{"formula": "Cd2SSe", "sg": "P3m1", "case": "-4.5% biaxial strain in the (0001) plane, other dimensions held", "xc": "DFT (PBEsol)", "remark": "without LO-TO splitting", "maximum zone-center phonon frequency (no LO-TO splitting) [1/cm]": 307}